DFT results

formula & system & method & remark & Ga 1s binding energy shift without final-state effects, relative to the Ga average in the defect-free film [eV] & Ga 1s BE shift (initial state only, same atom, defective minus pristine) [eV] \\
\hline
amorphous In-Ga-Zn oxide (In:Ga:Zn = 1:4:1) & Ga atom (bonded to 4 O; 3.79 Å from the defect) at interstitial H (charge -1; as H on metal; nearest metals In at 1.8 Å, In at 3.0 Å, Ga at 3.1 Å, Ga at 3.2 Å and Ga at 3.2 Å) & r2SCAN & not checked against measurements; a learned potential made the glass; usually not the lowest form at this charge; includes a lasting rearrangement of the glass; without the cell's charged background, about 0.2 eV higher per unit of positive charge; with the core hole its sign may differ & 0.19 & -0.03 \\
amorphous Ga$_2$O$_3$ & Ga atom (bonded to 5 O; 3.34 Å from the defect) at an O vacancy holding two H (charge +2; as one H on metal and a hydroxyl; the missing O was bonded to 3 Ga; nearest metals Ga at 1.9 Å, Ga at 2.3 Å, Ga at 2.5 Å, Ga at 2.7 Å and Ga at 2.9 Å) & r2SCAN & not checked against measurements; a learned potential made the glass; without the cell's charged background, about 0.2 eV higher per unit of positive charge; with the core hole its sign may differ & -0.01 & 0.03 \\